Relaxed structures from a DFT study of the recoil ejection of O from the surface of initially bare Ru(0001), then modified (added O: 15.9 per nm²)

They can include metastable forms, forms that only their symmetry keeps from distorting, and reference structures, such as a clean host or a free molecule. Many lattices were held, and may come from another functional. Learned potentials proposed many of the starting structures, and made any amorphous part.

A slab (12 O and 60 Ru atoms), relaxed in r2SCAN with the first 24 atoms held:
72
Lattice="9.3427 0 0 -4.6713 8.091 0 0 0 23.8" pbc="T T F"
Ru 3.114 0 2
Ru 7.786 0 2
Ru 0.779 1.349 2
Ru 5.45 1.349 2
Ru -1.557 2.697 2
Ru 3.114 2.697 2
Ru 0.779 4.045 2
Ru 5.45 4.045 2
Ru -1.557 5.394 2
Ru 3.114 5.394 2
Ru -3.893 6.742 2
Ru 0.779 6.742 2
Ru 1.557 0 4.126
Ru 6.229 0 4.126
Ru -0.779 1.349 4.126
Ru 3.893 1.349 4.126
Ru 1.557 2.697 4.126
Ru 6.229 2.697 4.126
Ru -0.779 4.045 4.126
Ru 3.893 4.045 4.126
Ru -3.114 5.394 4.126
Ru 1.557 5.394 4.126
Ru -0.779 6.742 4.126
Ru 3.893 6.742 4.126
Ru 3.114 -0.001 6.24
Ru 7.785 -0.001 6.24
Ru 0.778 1.348 6.24
Ru 5.449 1.348 6.24
Ru 3.114 2.696 6.24
Ru 7.785 2.696 6.24
Ru 0.778 4.045 6.24
Ru 5.449 4.045 6.24
Ru -1.558 5.393 6.24
Ru 3.114 5.393 6.24
Ru 0.778 6.742 6.24
Ru 5.449 6.742 6.24
Ru 1.559 0.003 8.386
Ru 6.23 0.003 8.386
Ru -0.777 1.352 8.386
Ru 3.895 1.352 8.386
Ru 1.559 2.7 8.386
Ru 6.23 2.7 8.386
Ru -0.777 4.049 8.386
Ru 3.895 4.049 8.386
Ru -3.112 5.397 8.386
Ru 1.559 5.397 8.386
Ru -0.777 6.746 8.386
Ru 3.895 6.746 8.386
Ru 0.778 1.347 10.603
Ru 5.449 1.347 10.603
Ru 3.114 2.696 10.603
Ru 7.785 2.696 10.603
Ru 0.778 4.044 10.603
Ru 5.449 4.044 10.603
Ru -1.558 5.393 10.603
Ru 3.113 5.393 10.603
Ru 0.778 6.741 10.603
Ru 5.449 6.741 10.603
Ru -1.558 8.09 10.603
Ru 3.114 8.09 10.603
O 1.557 0 11.808
O 6.229 0 11.808
O -0.778 1.349 11.808
O 3.893 1.349 11.808
O 1.557 2.697 11.808
O 6.229 2.697 11.808
O -0.778 4.046 11.808
O 3.893 4.045 11.808
O -3.114 5.394 11.808
O 1.557 5.394 11.808
O -0.778 6.743 11.808
O 3.893 6.743 11.808
